Calculated properties

With r2SCAN+rVV10, we obtain for a single Re adatom on Ir(100) a shortest distance to an Ir atom at the most stable adsorption site of 2.44 Å, an adatom z coordinate at its ground-state site, with the clean surface's topmost atom at z = 0 of 1.54 Å, a Bader charge at the lowest-energy site of 0.51 e and an unsigned Hirshfeld spin moment of the adatom in its ground-state adsorption site of 0.92 μB.